## V_O defect in the interface region of a-HfO2 on a-InGa3Zn2O8, site in the amorphous HfO2 film, 0.1 Å off interface 2, bonds to 2 hafnium, 1 indium and 1 zinc
HISS results
remark: one site in one model; a metastable level in HSE06; not converged with the cell's size; the same calculation in HSE06 missed its lab check
thermodynamic transition level ε(+1/0) relative to the valence band maximum of amorphous InGa3Zn2O8: 3.24 eV

## V_O defect in the interface region of a-Al2O3 on a-InGa3Zn2O8, site in the amorphous InGa3Zn2O8 film, 6.3 Å off interface 1, bonds to 1 gallium, 2 indium and 1 zinc
HSE results
remark: one site in one model; one charge is only metastable; the glass itself may hold the carrier; a lower structure may be missing; this method missed its lab check
thermodynamic transition level ε(+2/0) relative to the valence band maximum of amorphous InGa3Zn2O8: 3.14 eV
conduction band minimum of amorphous InGa3Zn2O8 minus the (+2/0) charge transition level: -0.27 eV
thermodynamic transition level ε(+2/0) relative to the valence band maximum of amorphous Al2O3: 2.91 eV
conduction band minimum of amorphous Al2O3 minus the (+2/0) charge transition level: 2.53 eV